First-principles data

## Ru (20-23) grain boundary with substitutional S at the tight site
PET-MAD (a learned potential) results
grain boundary segregation energy per defect: -1.32 eV
grain boundary formation energy: 0.821 J/m^2
excess volume per unit grain boundary area: 0.428 Å

## S-doped Σ13(510) boundary of copper (S in interstice 1, both the large-volume and the small-volume Cu site vacant)
PET-MAD (a learned potential) results
grain boundary segregation energy per defect: -0.756 eV
excess volume per unit grain boundary area: 1.00 Å

## Σ3(112) grain boundary in Cu with C in hole 3 and its roomy atom taken out and its tight atom taken out
PET-MAD (a learned potential) results
grain boundary segregation energy per defect: -0.425 eV
grain boundary formation energy: 1.78 J/m^2
excess volume per unit grain boundary area: 1.26 Å

## a Σ11(113) grain boundary in Mo with C in hole 2
PET-MAD (a learned potential) results
grain boundary segregation energy per defect: -1.81 eV
grain boundary formation energy: 0.888 J/m^2
excess volume per unit grain boundary area: 0.315 Å

## 3-fold Ru(10-11) GB supercell with C_i at site 2 and C_Ru at the large-volume site
r2SCAN (VASP, on a learned potential's structure, coarse mesh) results
grain boundary segregation energy per defect: -0.0458 eV
grain boundary formation energy: 0.558 J/m^2

## Σ11(113) GB in Rh with interstitial N at site 1
PET-MAD (a learned potential) results
grain boundary segregation energy per defect: 0.232 eV
grain boundary formation energy: 0.737 J/m^2
excess volume per unit grain boundary area: 0.569 Å

## Mo Σ3(110) twist GB with B_i at site 1
PET-MAD (a learned potential) results
grain boundary segregation energy per defect: -1.22 eV
grain boundary formation energy: -0.271 J/m^2
excess volume per unit grain boundary area: 0.283 Å

## Ru (10-12) grain boundary with C at interstitial site 2 and substitutional O at the tight site
r2SCAN meta-GGA results
grain boundary segregation energy per defect: -1.25 eV
grain boundary formation energy: -1.34 J/m^2
excess volume per unit grain boundary area: 0.896 Å
specific grain boundary resistance: 0.792 fΩ m²

## Σ11(113) GB in Rh with interstitial P at site 3
PET-MAD (a learned potential) results
grain boundary segregation energy per defect: -1.09 eV
grain boundary formation energy: -1.03 J/m^2
excess volume per unit grain boundary area: 0.985 Å

## (10-13) ruthenium grain boundary decorated with sulfur in interstice 1 and oxygen in interstice 3
PET-MAD (a learned potential) results
grain boundary segregation energy per defect: -1.11 eV
grain boundary formation energy: -0.978 J/m^2
excess volume per unit grain boundary area: 0.959 Å

## Cu Σ17(410) GB with interstitial O at site 1
PET-MAD (a learned potential) results
grain boundary segregation energy per defect: -1.03 eV
grain boundary formation energy: 0.331 J/m^2
excess volume per unit grain boundary area: 0.580 Å